Formula & System & Functional & Remark & Result \\
\hline
Si dangling orbital (•Si≡Ge2Si) in the near-interface region of HfO₂/SiO₂ on (001)-oriented Si₀.₇₅Ge₀.₂₅ strained to the Si lattice & 0.6 Å into the Si0.75Ge0.25 from interface 4, the lower (001) face of Si0.75Ge0.25 against SiO2, total charge 0, reaction: Si-H + HF → Si-F + H2 & r²SCAN+rVV10 & one path at one site in one model; not checked against measurements & initial state (IS) energy with the noninteracting neutral passivated defect and HF gas molecule as the reference -0.33 eV; energy of the activated complex (ref. charge-neutral passivated site alone and free HF) 1.31 eV; reaction energy for infinitely separated reactants and products -0.90 eV \\
initially adsorbate-free Cu(110) slab with Cl added at an areal density of 2.8 nm⁻² & recoil ejection of Cl from the surface, kick along the outward normal to the Cl atom, which has 2 Cl-Cu bonds to the surface and is outermost, 0.72 nm² cell at 0 K & r2SCAN meta-GGA & this method missed its lab check on differences between elements' cohesive energies & unrelaxed removal energy of neutral Cl (all atoms fixed) 3.73 eV \\
(21-34) twin in WC-type MoP & - & r2SCAN meta-GGA & not checked against measurements & work of separation relative to the crystal's relaxed free surfaces 2.97 J/m²; bulk cleavage energy on the grain boundary planes 4.82 J/m² \\
wurtzite AlN containing 16.7 at.% indium relative to total cations & (0001) film at -3% biaxial strain, one quasi-random Al40In8N48 cell & DFT-LDA & the same calculation in r2SCAN+rVV10 missed its lab check & piezoelectric coupling coefficient kt^2 2.6 % \\